Calculated properties

Ba2SrTeO6 in R-3
functional: r²SCAN
electronic permittivity: 3.63
ionic permittivity: 12.9
refractive index: 1.91
birefringence: 0.013
reflectance below the gap: 0.097
electronic polarisability: 17.8 Å³ per formula unit

Ba2Ga2SiO7 in P21
functional: r²SCAN
electronic permittivity: 3.09
ionic permittivity: 5.46
refractive index: 1.76
birefringence: 0.005
reflectance below the gap: 0.076
electronic polarisability: 18.2 Å³ per formula unit

MgCrBO4 in Pnma
functional: r2SCAN+U and HSE06
electronic permittivity: 3.45
ionic permittivity: 4.36
refractive index: 1.86
birefringence: 0.143
reflectance below the gap: 0.090
electronic polarisability: 6.83 Å³ per formula unit

Sr2Zr3O8 in C2/m
functional: HSE06
electronic permittivity: 3.44
refractive index: 1.86
birefringence: 0.171
reflectance below the gap: 0.090
electronic polarisability: 21.5 Å³ per formula unit